Simulation summary

PtPd2 (space group Cmcm), -4.5% uniaxial strain along [001] by DFT (r2SCAN) => a-axis lattice constant 4.020 Å, length of lattice vector b 12.05 Å, cell length c 3.712 Å, volumetric mass density 15.07 g/cm³, mean nearest-neighbour (NN) spacing 2.722 Å, minimum first-shell coordination distance d_min of Pt 2.708 Å
Sr4Br3ClI4 (space group P1) by rVV10 => volume per atom 40.4 Å^3/atom
TiPt2S3Se3 (space group P3m1), (0001) plane strained biaxially by -4.5% by optB88-vdW => volume per atom 20.6 Å^3/atom
Cd3S2Se (space group Immm) by DFT (LDA) => DOS near E_F (about ±0.2 eV) 0.226 states/eV per atom
RuN2 (space group Pnnm), at 3 GPa by DFT (r2SCAN) => lowest optical phonon frequency at Γ (imaginary shown as negative) 188.2 1/cm
Ti3Zn2Sn (space group P4/mmm) by hybrid DFT (HSE06) => lowest optical phonon frequency at Γ (imaginary shown as negative) 84.08 1/cm
AgCd2AlS4 (space group I-42m), constrained to the AgHg2AlS4 lattice by PBEsol+D3(BJ)+U => theoretical band-gap energy 1.20 eV
SnBiO2Br (space group I4mm) by hybrid DFT (HSE06) => conduction-band effective mass 0.29 m_e
Tl2H2IBr3 (space group Fmm2) by DFT-PBEsol => volume per atom 28.1 Å^3/atom
NaSr2Nb3O10 (space group P4/mmm) by DFT (LDA) (remark: doubtful: it includes the strain energy of another functional's geometry) => ΔH_f -3.14 eV/atom
monoclinic Ba2BiTaO6, biaxially strained by +3% in the (100) plane, cell otherwise fixed by DFT (r2SCAN) => E(ε) − E(0) 27.40 meV per atom, mean biaxial stress (tension positive) 8.555 GPa
CoMn8 (space group I4/mmm) by DFT-PBEsol (remark: not the ground state; doubtful; without LO-TO splitting) => highest optical phonon frequency at Γ 276 1/cm
akimotoite (MgSiO3) (space group R-3), +4.5% strain applied along the [0001] axis by rigid-ion Morse (force field) => E(ε) − E(0) 18.21 meV per atom, uniaxial normal stress (compression negative) 13.77 GPa
TiIn3 (space group I4/mmm) by r²SCAN+rVV10 => ΔH_f -0.15 eV/atom
Pd5Zn (space group P-62m) by rSCAN => theoretical band-gap energy 0.00 eV
ordered Cd0.125Zn0.875Te (space group P3m1) by DFT-PBEsol => lowest optical phonon frequency at Γ (imaginary shown as negative) 18.83 1/cm
LaPO3 (space group R3m), constrained to the LaAsO3 lattice by hybrid DFT (HSE06) => theoretical band-gap energy 4.64 eV
CaSr2Br6 (space group R-3m) by rVV10 => conduction-band effective mass 0.32 m_e
W2Mo2Te5Se3 (space group Pm) by SOGGA => hole conductivity effective mass (directional harmonic mean) 1.475 m_e
Pb2CdSnSe4 (space group R3m), -0.8% strain applied along the [0001] axis by MACE-MPA-0 (machine-learned potential) (remark: without LO-TO splitting) => highest optical phonon frequency at Γ 165 1/cm
CaMg2H6 (space group P4/mmm) by hybrid DFT (HSE06) => lowest optical phonon frequency at Γ (imaginary shown as negative) 155.8 1/cm
HfPtSi (space group Pnma) by PET-OMAD-S (machine-learned potential) => isotropic shear modulus μ (Hill approximation) 93.20 GPa, Young's modulus (Voigt–Reuss–Hill average) 239.8 GPa, ν_H 0.287, longitudinal acoustic velocity (polycrystalline average) 4.704 km s⁻¹, transverse elastic wave velocity in the polycrystal 2.572 km s⁻¹, Debye temperature from elastic wave velocities 340.4 K
Zn6S5Se (space group C2/m) by PET-MAD-S 1.6 (machine-learned potential) (remark: without LO-TO splitting) => highest optical phonon frequency at Γ 303 1/cm
BaAg3In (space group I4mm) by DFT-PBEsol (remark: without LO-TO splitting) => highest optical phonon frequency at Γ 154 1/cm
LaCuAl2Ga (space group I4mm), (001) plane strained biaxially by -1.5% by DFT (r2SCAN) => volume per atom 19.0 Å^3/atom
BaFe2C2 (space group I4/mmm), +3% biaxial strain in the (001) plane by hybrid DFT (HSE06) => DOS near E_F (about ±0.2 eV) 0.186 states/eV per atom, E(ε) − E(0) 32.45 meV per atom, mean biaxial stress (tension positive) 12.15 GPa
PtNiSi2 (space group Pmc21) by hybrid DFT (HSE06) => DOS near E_F (about ±0.2 eV) 0.184 states/eV per atom
Pd7Fe (space group Fm-3m) by hybrid DFT (HSE06) (remark: without LO-TO splitting) => highest optical phonon frequency at Γ 239 1/cm
La2RhGa (space group P4/mmm) by WC => volume per atom 23.9 Å^3/atom
Pt4Ni3PdSi4 (space group I-42m) by DFT (r2SCAN) => volume per atom 13.1 Å^3/atom
K2PBr5 (space group C2) by HSEsol => theoretical band-gap energy 2.86 eV
AuCl (space group I41/amd), (001) plane strained biaxially by +3% by DFT (r2SCAN) => E(ε) − E(0) 2.893 meV per atom, mean biaxial stress (tension positive) 0.679 GPa